zincblende indium(III) arsenide, point defect v_{As}^×, simulation box of 32 atoms by r²SCAN -> theoretical maximum bandgap in the neighbourhood of the Fermi energy 0.608 eV, theoretical highest occupied to lowest unoccupied eigenvalue gap 0.000 eV; vs measured: undoped InAs (zincblende, F-43m): band gap 0.36 eV (300 K, direct)
diamond cubic elemental silicon (space group Fd-3m, cubic) by TPSS -> theoretical maximum bandgap in the neighbourhood of the Fermi energy 0.656 eV, theoretical highest occupied to lowest unoccupied eigenvalue gap 0.656 eV; vs measured: band gap 1.12 eV (cubic, 298 K)